First-principles data

Calculations on SrGa2 [P6/mmm] with r2SCAN yield a calculated band-gap energy of 0.00 eV.

Calculations on NbVOF5 [I4mm] with r2SCAN+U yield a calculated band-gap energy of 0.99 eV.

With DD-RSH-CAM with spin-orbit coupling, we obtain for monoclinic Ga₃PSe₃ [Pc] a calculated band-gap energy of 2.07 eV.

With r2SCAN, we obtain for tetragonal Pt₂La₂Sb [P4/mbm] a calculated band-gap energy of 0.00 eV.